Task: estimate the rev-vdW-DF2 result for interstitial C in the subsurface of Si-terminated NiSi2(111) (2.0 C atoms/nm², most stable site up to 2.58 Å deep).
Answer: greatest distance moved by a host atom 1.16 angstrom and deformation energy E_def of the host lattice 1.40 eV

Q: What does r²SCAN+rVV10 give for wurtzite Al0.75Sc0.25N alloyed with B at 8.33% of the cation sites ((0001) film at -1% biaxial strain, one quasi-random Al32Sc12B4N48 cell, single domain)?
A: The clamped-ion contribution to the piezoelectric constant e33 is -0.59 C/m², the internal-strain part of the piezoelectric stress constant e33 is 2.55 C/m² and the unrelaxed-ion elastic constant C33 is 429 GPa.

Task: estimate the HSE06 hybrid DFT result for Be_C in 4H-silicon carbide (on the quasi-cubic site of C, net spin 0 μB at charge +2 and 1 μB at charge +1, in a metastable form at charge +1) (remark: it has rearranged away from the named sites; one charge is never the lowest (negative U); such values missed their lab check).
Answer: lattice relaxation energy in charge state +2, starting from the relaxed structure of charge state +1 0.51 eV, Huang–Rhys S of the final charge state +2 after a vertical transition at the geometry of charge state +1 11, effective phonon frequency ħΩ for charge state +2 in the +2/+1 configuration coordinate diagram 39 meV, lattice relaxation energy in charge state +1, starting from the relaxed structure of charge state +2 0.49 eV, Huang–Rhys S of the final charge state +1 after a vertical transition at the geometry of charge state +2 11 and effective phonon frequency ħΩ for charge state +1 in the +2/+1 configuration coordinate diagram 38 meV

Q: What does HSE06 on r²SCAN geometries give for a Ga atom (neighbours O at 1.82, 1.82, 1.86 and 1.87 Å; nearest metal Zn at 3.05 Å; 2.47 Å from the defect) at interstitial H (charge +1; as a hydroxyl; nearest metals Ga at 2.5 Å, Zn at 2.5 Å, Zn at 2.5 Å, Zn at 2.6 Å and Ga at 3.0 Å) in amorphous InGaZnO4 (remark: such values missed their lab check; a learned potential made the glass)?
A: The ⁷¹Ga quadrupolar coupling constant C_Q is -18.5 MHz and the electric field gradient asymmetry parameter is 0.07.

Task: estimate the r²SCAN+rVV10 result for the reaction MoCl5 → MoCl4* + Cl* at a full inhibitor layer of methanethiol (bound by MeSH + OH* → CH3S* + H2O; 4.5 per nm²) on amorphous Al2O3 surface bearing 7.2 OH groups per nm² (1.11 nm² cell) (remark: not checked against measurements; from a constrained structure, not a true saddle; one patch of a glass that a learned potential made; the slab has a lower form).
Answer: energy of the transition state with respect to the separated reactants 0.40 eV, barrier height measured from the adsorbed state 1.94 eV and E_TS(inhibited) − E_TS(uninhibited), each at its best site 2.17 eV

Q: What does GGA-PBEsol give for the band of the Si-H stretch of SiH bonded to three Si (2 modes per cell) at the reacting site before the step Cl* + H* → HCl(g) (at two bonded surface atoms (Si-Cl and Ge-H)) on Si(110) covered with hydrogen except at the reacting site (1.3 nm² cell)?
A: The average length of the bonds undergoing the stretching vibration is 1.505 angstrom.

Q: What does LC-ωPBE-D3(BJ)/SMD//B3LYP-D4 give for Si–Si bond rupture in aqueous medium with OH⁻ as the etching species (silicon represented by the cluster SiH2F–SiH3) (3 further explicit waters, etchant at 1 mol/L, associative path) (remark: this method missed its lab check; no saddle was found, so a constrained structure stands in for it; in ωB97M-V/SMD it lies below a neighboring minimum, so is no barrier from that side)?
A: The relative Gibbs energy of TS1 (Si-O bond forming and H transfer, 25 °C, separated reactants taken as zero) is 32.8 kJ mol⁻¹.

Task: estimate the r²SCAN + a Boltzmann size-effect model result for Cu1 Pt7 (space group No. 225) ((110) top surface, current along [1-10], single crystal with fully diffuse surfaces) (remark: not checked against measurements; its bulk resistivity comes from a calculation that missed its lab check).
Answer: resistivity at 295 K for a film thickness of 5 nm 13.8 μΩ cm, resistivity at 295 K for a film thickness of 10 nm 11.9 μΩ cm and resistivity at 295 K for a film thickness of 20 nm 10.8 μΩ cm